Calculated properties

gaseous Fe(dmap)3, dmap: 1-dimethylamino-2-propoxo | ωB97M-V//PBE0-D3(BJ) | ground-state spin multiplicity: 6
gaseous Mo(PMe3)2⁺, cation of: bis(trimethylphosphine)molybdenum | ωB97M-V//ωB97X-D3(BJ) | spin multiplicity of the ground state: 6